Formula  Symmetry  Theory  Remark  net spin moment [μB/atom]
Cr2Na2CP2  I4/mmm, tetragonal  r²SCAN+rVV10  the magnetic order is undecided  0.56
MoNbSi2N5  R3m, rhombohedral  r2SCAN  -  0.00
Be3Pt  I4/mmm, tetragonal  r2SCAN  -  0.00
TaZrSi  I4/mmm, tetragonal  PBE  -  0.00